Simulation summary

formula	space group	theory	computed band gap [eV]
Y3Ag4AlS8	C2/m	DFT-HSE06	1.61